Simulation summary

Au at the Σ3 (111)[1-10] symmetric tilt grain boundary in bcc Mo (substituting on the most compressed Mo site, one solute atom per 0.69 nm²) was studied in r2SCAN meta-GGA (remark: this method missed its lab check), where its energy change on moving the solute from a substitutional site in bulk Mo to the segregation site equals -1.04 eV.
Within r²SCAN+rVV10, Ta at the coincidence interface of Mo(110) with two sheets of graphene (solute replacing Mo at its most open site, area per solute 1.12 nm², 16:22 surface unit-cell matching, misorientation 6.2°, graphene ε = -0.1% / -2.6%) (remark: not checked against measurements; an idealized interface, with no sites tried inside the graphene) is found to have an energy change on moving the solute from a substitutional site in bulk Mo to the segregation site of -0.12 eV.